Cu2Al4AsPSe4 (space group C222) was studied in hybrid DFT (HSE06) (remark: doubtful: it includes the strain energy of another functional's geometry), where its enthalpy of mixing ΔH_mix from the I-4m2 end members CuAl2AsSe2 and CuAl2PSe2 equals 0.489 meV/atom.